Simulation summary

crystal & space group & method & remark & energy of mixing from InGaO3 and ScGaO3 in the C2/m structure [meV/atom] \\
\hline
ScInGa2O6 & No. 8 & PBE & doubtful: it includes the strain energy of another functional's geometry & 5.879 \\